Simulation summary

| compound | symmetry | method | remark | energy of mixing from PdSnSe4 and PdSnTe4 in the P21/c structure [meV/atom] |
|---|---|---|---|---|
| Pd2Sn2Te7Se | P1 | MS-B86bl | doubtful: it includes the strain energy of another functional's geometry | 1.929 |